Calculated properties

Within r²SCAN, a Li-for-Ga substitution next to a Fe-for-Ga substitution in GaN (gallium nitride) (defect charge -2, Cs point symmetry) is found to have a ⟨d(Li–N)⟩ over 4 N neighbors of the defect Li of 2.029 Å and a total spin magnetic moment of 5 Bohr magnetons.